Computed values

Pt3Rb2Te4 (Fmmm, No. 69) by PET-MAD-S 1.6 (machine-learned potential) -> lowest q = 0 optical phonon frequency ν_opt (minus sign if imaginary) 32.13 cm⁻¹
AuFRaSe (P4/nmm, No. 129), ε_biax = -1% in the (110) plane by r2SCAN -> lowest q = 0 optical phonon frequency ν_opt (minus sign if imaginary) -67.10 cm⁻¹